| crystal | case | functional | remark | energy relative to the bulk monoclinic (P21/c) phase and free H2O at 0 K [meV per cation] | energy of the crystal that it was cut from relative to the bulk monoclinic (P21/c) phase [meV per cation] |
|---|---|---|---|---|---|
| a free-standing (011) film of 8 cation layers cut from antipolar orthorhombic (Pbca) HfO2 | indexed on a 10.0 × 5.2 × 5.0 Å cell, with 6 H2O taken up on each face per 72 Å² cell | one-shot HSE06 on r2SCAN+rVV10 orbitals and geometries | not checked against measurements | 34.0 | 56.9 |